Simulation summary

Fe₃Se₄S₂ (Pm, no. 6) by DFT-r2SCAN → shear modulus 108 GPa, Young's modulus 255 GPa
EuY (P-3m1, no. 164) by DFT-r2SCAN → shear modulus 19 GPa, Young's modulus 47 GPa
Y2Te2S (Fddd) by r2SCAN+rVV10 → shear modulus 26 GPa, Young's modulus 64 GPa
Hf3AuN (Pm-3m) by r2SCAN+rVV10 → shear modulus 96 GPa, Young's modulus 247 GPa
Na6MgO4 (P63mc) by r2SCAN+rVV10 → shear modulus 32 GPa, Young's modulus 82 GPa
La₄Mg₇Ge₆ (C2/m, no. 12) by DFT-r2SCAN → shear modulus 45 GPa, Young's modulus 109 GPa
Lu₂UO₆ (P2/c, no. 13) by DFT-r2SCAN → shear modulus 76 GPa, Young's modulus 198 GPa
Ga₂VO₄ (P4₁22, no. 91) by r2SCAN+U → shear modulus 83 GPa, Young's modulus 220 GPa
Ba₂AlGe₂ (C2/m, no. 12) by DFT-r2SCAN → shear modulus 8 GPa, Young's modulus 22 GPa
Heusler Au₂HfIn by DFT-r2SCAN → shear modulus 26 GPa, Young's modulus 74 GPa
LuTaRu2 (Fm-3m) by DFT-r2SCAN → shear modulus 93 GPa, Young's modulus 243 GPa
Zn8Ti7TcN16 (P1) by DFT-r2SCAN → shear modulus 54 GPa, Young's modulus 145 GPa
Sc₂Zr₃Ge₄ (Pnma, no. 62) by DFT-r2SCAN → shear modulus 53 GPa, Young's modulus 136 GPa
Zr₁₅TaO₃₂ (I222, no. 23) by DFT-r2SCAN → shear modulus 66 GPa, Young's modulus 178 GPa
AgIn₃Sb₂Te₂ (Cmm2, no. 35) by r2SCAN+rVV10 → shear modulus 17 GPa, Young's modulus 44 GPa
Ni₁₅PdSi₈O₃₂ (C2/m, no. 12) by r2SCAN+U → shear modulus 106 GPa, Young's modulus 273 GPa